## orthorhombic SrCuO2 in Cmcm, palladium substituting for copper (Pd_{Cu}), 1-in-8 replacement
r2SCAN results
substitutional energy: 0.49 eV

## w-InN, antimony substituting for nitrogen (Sb_{N}), 1-in-18 replacement
r2SCAN+D3(BJ)+SOC results
remark: doubtful: it includes the strain energy of another functional's geometry
substitutional energy: 2.85 eV

## tetragonal Y2Pd5Si2 in P4/mmm, zinc substituting for silicon (Zn_{Si}), 1-in-8 replacement
N12 results
remark: doubtful: it includes the strain energy of another functional's geometry
substitutional energy: 1.48 eV

## monoclinic Sc2Ir3Rh3B4 in P2/m, platinum substituting for iridium (Pt_{Ir}) (site 1 of 2), 1-in-6 replacement
PBEsol results
substitutional energy: 0.04 eV

## orthorhombic Ge3Si in Pmc21, arsenic substituting for germanium (As_{Ge}) (site 3 of 3), 1-in-24 replacement
r2SCAN results
substitutional energy: 0.57 eV

## Li2ThTl2S4 in C2/m, Sb substituting for S (next to 1 Li), 1 in 16
r2SCAN results
substitutional energy: 3.35 eV

## cubic Zr4N in Pm-3m, sulfur substituting for nitrogen (S_{N}), 1-in-8 replacement
OFR2 results
remark: doubtful: it includes the strain energy of another functional's geometry
substitutional energy: 0.84 eV

## tetragonal In2S2Se in I41md, phosphorus substituting for sulfur (P_{S}), 1-in-16 replacement
HSE06 results
substitutional energy: 2.18 eV